Computed values

Si0.5Ge0.5(100)-(2×1) with one H on each dimer atom, after exchanging 3.3 H per nm² for I (cell area 1.23 nm²) was studied in r2SCAN+rVV10 (remark: from a provisional projection; one random arrangement of the alloy), where its mean I-Ge ICOHP (added I bonded to 1 Ge) equals -5.00 eV and its mean I-Ge bond order ICOBI (added I bonded to 1 Ge) equals 0.93.